Calculations on Sn(SeO₄)₂ (C2/c) with r²SCAN+rVV10 yield a shear modulus of elasticity of 15 GPa and a Young's modulus of elasticity of 37 GPa.
Calculations on Ti₂C (titanium carbide) (Fd-3m) with r²SCAN+rVV10 yield a shear modulus of elasticity of 82 GPa and a Young's modulus of elasticity of 207 GPa.
Calculations on Zr3NbCo8 (R3m) with r2SCAN meta-GGA yield a shear modulus of elasticity of 76 GPa and a Young's modulus of elasticity of 199 GPa.
Calculations on In₂V₂O₇ (indium vanadium oxide) (Fd-3m) with r²SCAN+U yield a shear modulus of elasticity of 66 GPa and a Young's modulus of elasticity of 179 GPa.
Calculations on Sc₃Rh₄Cu intermetallic (R-3m) with r2SCAN meta-GGA yield a shear modulus of elasticity of 53 GPa and a Young's modulus of elasticity of 142 GPa.
Calculations on ZrGeSi (C2/c) with r2SCAN meta-GGA yield a shear modulus of elasticity of 95 GPa and a Young's modulus of elasticity of 228 GPa.
With r2SCAN meta-GGA, we obtain for Lu2Te3 (Fddd) a shear modulus of elasticity of 25 GPa and a Young's modulus of elasticity of 62 GPa.
Calculations on NbW₃Mo₂ intermetallic (Imma) with r2SCAN meta-GGA yield a shear modulus of elasticity of 129 GPa and a Young's modulus of elasticity of 336 GPa.
Calculations on SnTaS₂ (tin tantalum sulfide) (P6₃/mmc) with DFT (PBEsol) yield a shear modulus of elasticity of 31 GPa and a Young's modulus of elasticity of 83 GPa.
With r2SCAN meta-GGA, we obtain for Tb₄Fe₂₉Si₅ (terbium iron silicide) (C2/m) a shear modulus of elasticity of 52 GPa and a Young's modulus of elasticity of 136 GPa.
Calculations on HgSn₃SbP (P2₁/m) with r²SCAN+rVV10 yield a shear modulus of elasticity of 15 GPa and a Young's modulus of elasticity of 39 GPa.
With r2SCAN meta-GGA, we obtain for Ti₇NbN₈ (titanium niobium nitride) (Fm-3m) a shear modulus of elasticity of 197 GPa and a Young's modulus of elasticity of 485 GPa.
With r2SCAN meta-GGA, we obtain for TaMoN (tantalum molybdenum nitride) (P4/nmm) a shear modulus of elasticity of 183 GPa and a Young's modulus of elasticity of 462 GPa.
Calculations on Ni8AlSi2 (Immm) with r2SCAN meta-GGA yield a shear modulus of elasticity of 87 GPa and a Young's modulus of elasticity of 228 GPa.
Calculations on RhBO₃ (R-3c) with r2SCAN meta-GGA yield a shear modulus of elasticity of 118 GPa and a Young's modulus of elasticity of 303 GPa.
Calculations on BaZr4Te8 (R-3m) with r²SCAN+rVV10 yield a shear modulus of elasticity of 18 GPa and a Young's modulus of elasticity of 45 GPa.